Calculated properties

silica (SiO<sub>2</sub>) [#82]
functional: r²SCAN
formation energy: -3.03 eV/atom
experiment: SiO2 (α-quartz): formation enthalpy = -910.7 kJ/mol, or -3.146 eV/atom (298 K, assessed for consistency with phase equilibria)

MgPtBi [F-43m]
functional: LDA
bulk modulus: 99 GPa